r2SCAN+rVV10 predicts that fcc Au (110) on monoclinic BiScO3 (010) has a shortest distance across of 2.12 Å.
r2SCAN+rVV10 predicts that tetragonal MnIr (101) on orthorhombic YAlO3 (110), lattice match 3 has a shortest distance across of 1.96 Å and an interface dipole of 1.56 eV.
r2SCAN+rVV10 gives R-3c Ni3C(10-14) on F-43m ZnS(110) a shortest distance across of 2.12 Å and an interface dipole of -0.667 eV.
r2SCAN+rVV10 predicts that trigonal Co2AlSi2 (0001) on cubic CaO (100), lattice match 2 has a shortest distance across of 1.82 Å and an interface dipole of 3.66 eV.
r2SCAN+rVV10 gives orthorhombic Zr3AlN (001) on SiC (110) [F-43m] a shortest distance across of 1.98 Å and an interface dipole of -1.31 eV.
r2SCAN+rVV10 gives hexagonal Ru (10-11) on zircon-type HfSiO4 (110) a shortest distance across of 2.05 Å and an interface dipole of 0.0748 eV.
r2SCAN+rVV10 gives rhombohedral YOF (0001) on cubic Si (100), lattice match 3 a shortest distance across of 1.74 Å and an interface dipole of -1.71 eV.
r2SCAN+rVV10 gives fcc Ag (100) on tetragonal BPO4 (100) a shortest distance across of 2.57 Å and an interface dipole of 0.419 eV.
r2SCAN+rVV10 predicts that antiperovskite Ti3AlN (110) on tetragonal SnO2 (100) has a shortest distance across of 1.86 Å and an interface dipole of -1.77 eV.
r2SCAN+rVV10 predicts that P63/mmc PtSn(10-11) on P42/mnm TiO2(100) has a shortest distance across of 2.06 Å and an interface dipole of -0.606 eV.
r2SCAN+rVV10 gives P63/mmc Tc(0001) on Fm-3m CaO(100) a shortest distance across of 2.39 Å and an interface dipole of 2.74 eV.
r2SCAN+rVV10 gives orthorhombic YGe3 (010) on tetragonal NaMgAs (001) a shortest distance across of 2.70 Å and an interface dipole of 2.30 eV.
r2SCAN+rVV10 predicts that Cmcm ZrGe2(010) on Fm-3m NaCl(100) has a shortest distance across of 2.82 Å and an interface dipole of 1.54 eV.
r2SCAN+rVV10 gives cubic BaZrO3 (100) on cubic Si (100) a shortest distance across of 1.70 Å and an interface dipole of -1.87 eV.
r2SCAN+rVV10 predicts that Pm-3m TaIr3(110) on F-43m BAs(110) has a shortest distance across of 2.04 Å and an interface dipole of -0.375 eV.
r2SCAN+rVV10 predicts that P4/mbm Nb3Si2(110) on Fm-3m BaSe(100) has a shortest distance across of 2.57 Å and an interface dipole of 2.39 eV.